Calculated properties

r²SCAN+U predicts that BaNiSe2O6 [C2/c] has a Se–O nearest-neighbor distance of 1.68 angstrom, a Ni–O nearest-neighbor distance of 1.98 angstrom and a Ba–O nearest-neighbor distance of 2.73 angstrom.
DFT (r2SCAN) predicts that PtYCa [P-62m] has an Y–Pt nearest-neighbor distance of 2.87 angstrom and a Ca–Pt nearest-neighbor distance of 3.13 angstrom.
DFT (r2SCAN) gives CoFeHf4 [I422] a Hf–Co nearest-neighbor distance of 2.68 angstrom and a Hf–Fe nearest-neighbor distance of 2.68 angstrom.
DFT (r2SCAN) predicts that Zn2Na2TeO6 [C2/m] has a Te–O nearest-neighbor distance of 1.94 angstrom, a Zn–O nearest-neighbor distance of 2.09 angstrom and a Na–O nearest-neighbor distance of 2.39 angstrom.